Simulation summary

Cs2FeO(PO4) [Cc] (transition: Néel) was studied in r2SCAN+U fit to orders, where its mean-field Néel temperature T_N from energy mapping equals 798 K, its paramagnetic Curie temperature θp by total-energy mapping of magnetic orders equals -836 K, its spin-wave bandwidth (total-energy mapping method) equals 80 meV and its spin-wave velocity (total-energy mapping) equals 36.8 km s⁻¹.
Within DFT-PBE, the V-Mn compound VMn2 [I4/mmm, no. 139] is found to have a heat of formation of -0.1 eV/atom.